Calculated properties

Compound	Symmetry	Method	Remark	Maximum local spin moment [μB]
Sc3FeO6	R-3	HSE06	not the ground state	4.228